Computed values

In3P2As (I4/mmm), Pb substituting for In (next to 4 As and 2 P), 6.67% Pb | r2SCAN meta-GGA | a-axis length: 3.947 Å | unit-cell parameter c: 16.74 Å | ⟨dNN⟩ (dopant site, 6-fold coordination): 2.878 Å | volumetric strain based on volume per atom: 0.911 %
monoclinic Ba2LaNbO6 (0 1 0) surface (No. 12), 6.1 Å thick film | DFT (PBEsol) | IP: 4.65 eV
WC-type TaN (11-20) surface, 10.2 Å thick film | DFT (PBE) | mean density of states in a window of roughly ±0.2 eV centred on EF: 0.411 states/eV per atom
thortveitite-type Mg2As2O7 (C2/m) | r2SCAN meta-GGA | computed largest gap near EF: 4.167 eV | computed energy separation between the highest filled and lowest empty states: 4.167 eV
α-PbO2-type GeO2 (0 0 1) surface, 4.8 Å thick film | DFT (PBEsol) (remark: doubtful) | γ_surf: 0.90 J m⁻²
ZrTiSn2Se8 (P2/m) | PBE+D3(BJ) | computed energy gap: 0.00 eV
orthorhombic Ge2N2O (0 1 0) surface (No. 36), 5.8 Å thick film | WC (remark: doubtful: it includes the strain energy of another functional's geometry) | γ_surf: 1.58 J m⁻²
orthorhombic Bi2SeS2 (No. 62) | DFT (PBEsol) (remark: doubtful) | mean electronic dielectric constant ε∞: 16.79 | directionally averaged long-wavelength refractive index: 4.098
tetragonal Nb3MoCN2 (1 0 0) surface (No. 107), 10.9 Å thick film | r2SCAN meta-GGA | average nearest-neighbor distance ⟨dNN⟩: 2.111 Å | distance between the top and bottom atomic planes of the slab: 9.222 Å | shortest interatomic contact: 2.026 Å
GaAl3PAs3 (Cm), (010) surface, 6.0 Å film | SCAN (remark: doubtful: it includes the strain energy of another functional's geometry) | γ_surf: 0.93 J m⁻²
InPb (I-4m2) | rev-vdW-DF2 | mean density of states in a window of roughly ±0.4 eV centred on EF: 0.552 states/eV per atom
hexagonal MoSeTe (No. 186), two-dimensional crystal, 2 layers thick | rev-vdW-DF2 (remark: doubtful) | IP: 5.73 eV